Crystal	Space group	Case	Functional	Remark	Result
Pt4S4SeTe3	Cm, no. 8	point defect Br_S (site 1 of 3), 1-in-12 replacement	DFT-PBEsol	-	lattice constant a 10.26 Å; lattice constant b 7.547 Å; lattice constant c 8.252 Å; mean distance from the doped site to its 3 nearest neighbours 2.671 Å; change in volume per atom 0.950 %
Rh5PtAl6	Cmmm	-	DFT (r2SCAN)	-	lattice constant a 4.136 Å; lattice constant b 12.40 Å; lattice constant c 6.279 Å
Nb6VAl	Pm-3, no. 200	point defect Mo_V, 1-in-4 replacement	DFT (r2SCAN)	-	lattice constant a 5.175 Å; mean distance from the doped site to its 12 nearest neighbours 2.897 Å; change in volume per atom 0.339 %
Zn5SeTe4	I-4	-	DFT (r2SCAN)	-	lattice constant a 9.522 Å; lattice constant c 6.022 Å; density 5.574 g/cm³; mean distance to the nearest neighbour 2.556 Å; mean distance from Zn to its 4 nearest neighbours 2.609 Å
CrAu6In	P4/mmm	Co substituting for Cr, 1 in 4	DFT (r2SCAN)	not the ground state	lattice constant a 4.180 Å; lattice constant c 8.087 Å; mean distance from the doped site to its 12 nearest neighbours 2.874 Å; change in volume per atom -0.514 %
ZnMoN2	P63mc	-	DFT (r2SCAN)	-	lattice constant a 2.915 Å; lattice constant c 11.41 Å
LiPVO4F	P-1	Mo substituting for V (site 1 of 2), 16.7% Mo	hybrid DFT (HSE06)	-	lattice constant a 5.201 Å; lattice constant b 5.317 Å; lattice constant c 7.335 Å; mean distance from the doped site to its 6 nearest neighbours 2.070 Å; change in volume per atom 1.364 %
Pd2Ni5	R-3m, no. 166	point defect Co_Ni (site 1 of 3), 20% Co substitution	DFT-PBEsol	-	lattice constant a 2.576 Å; lattice constant c 43.11 Å; mean distance from the doped site to its 12 nearest neighbours 2.545 Å; change in volume per atom 0.067 %
trirutile Ta2VO6	-	point defect Sb_Ta, 1-in-8 replacement	DFT (r2SCAN)	not the ground state	lattice constant a 4.755 Å; lattice constant c 9.268 Å; mean distance from the doped site to its 6 nearest neighbours 2.207 Å; change in volume per atom 0.996 %
V3CrSe8	R-3m, no. 166	point defect P_Se (next to 1 Cr and 2 V), 1-in-16 replacement	rVV10	-	lattice constant a 6.764 Å; lattice constant c 18.94 Å; mean distance from the doped site to its 3 nearest neighbours 2.355 Å; change in volume per atom -0.846 %
TiSnSe4	P-3m1	Al substituting for Sn, 1 in 6	r2SCAN+D3(BJ)	-	lattice constant a 3.671 Å; lattice constant c 24.29 Å; mean distance from the doped site to its 6 nearest neighbours 2.559 Å; change in volume per atom -2.354 %
TiAu4	C2/m, no. 12	point defect Cd_Au, 1-in-24 replacement	DFT (r2SCAN)	-	lattice constant a 9.263 Å; lattice constant b 4.008 Å; lattice constant c 6.519 Å; mean distance from the doped site to its 12 nearest neighbours 2.909 Å; change in volume per atom 0.621 %